First-principles data

Y–O bond cleavage in Y(OH)2(H2O)-OY(OH)2(H2O) (a cluster model of Y2O3) by F⁻ in aqueous solution, 3 extra explicit H2O, [etchant] = 1 M, incoming ligand coordinates to the metal first by ωB97M-V/SMD//B3LYP-D4 (remark: this method missed its lab check; the change with temperature is unreliable; the metal has fewer neighbors than in many solids, so may react far more easily than its film; the metal may hold too few waters; ωB97M-V's barriers on metals are below measured ones; forms with a further bridge, which can be much lower, were left out) => overall free-energy barrier ΔG‡ (80 °C, largest climb from the reactants or any earlier minimum) 72.5 kJ mol⁻¹, log10 k (Eyring, per bond, k in s⁻¹, 80 °C, 1 M etchant) 2.1
amorphous Al2O3 with 7.2 OH per nm², reaction OH* + Hacac → acac* + H2O (Hacac = acetylacetone (enol)), 1.11 nm² cell by ωB97M-V//r2SCAN+rVV10 (remark: not checked against measurements; one patch of a glass that a learned potential made; the slab has a lower form) => reaction energy between isolated reactants and isolated products, surface annealed -0.52 eV